Computed values

| formula | symmetry | system | functional | atomic volume [Å³ per atom] |
|---|---|---|---|---|
| Mg2ZnHgSSe3 | Pm | at 4 GPa | PBEsol | 23.4 |